{"formula": "orthorhombic Fr3TlAs", "sg": "Cmcm", "xc": "r2SCAN+rVV10", "Bader partial charge averaged over Fr sites [e]": 0.57, "Bader partial charge averaged over Tl sites [e]": -0.29, "Bader partial charge averaged over As sites [e]": -1.42}
{"formula": "tetragonal Pd7ZnSb2Te2", "sg": "I4/mmm", "xc": "r2SCAN", "Bader partial charge averaged over Pd sites [e]": -0.25, "Bader partial charge averaged over Zn sites [e]": 0.54, "Bader partial charge averaged over Sb sites [e]": 0.55, "Bader partial charge averaged over Te sites [e]": 0.07}
{"formula": "rhombohedral ordered Rb0.5Na0.5InI3", "sg": "R3", "xc": "r2SCAN+rVV10", "Bader partial charge averaged over Rb sites [e]": 0.84, "Bader partial charge averaged over Na sites [e]": 0.88, "Bader partial charge averaged over In sites [e]": 0.93, "Bader partial charge averaged over I sites [e]": -0.60}
{"formula": "Tl4Ta2Se11", "sg": "P-1", "xc": "r2SCAN+rVV10", "Bader partial charge averaged over Tl sites [e]": 0.59, "Bader partial charge averaged over Ta sites [e]": 1.86, "Bader partial charge averaged over Se sites [e]": -0.55}